Within PBE, W<sub>2</sub>MoSi<sub>6</sub> (tungsten molybdenum silicide) (C222) (+3% (001) biaxial strain, out-of-plane dimension fixed) is found to have a mean distance to the nearest neighbour of 2.593 Å, a shortest distance from W to its first shell of neighbours of 2.609 Å and a longest distance from W to its first shell of neighbours of 2.764 Å.
V<sub>3</sub>CdN (vanadium cadmium nitride) (Pm-3m) (same cell size and shape as Ni<sub>3</sub>CdN) was studied in PBE, where its mean distance to the nearest neighbour equals 2.090 Å and its mean distance from the V site to its 2 nearest neighbours equals 1.930 Å.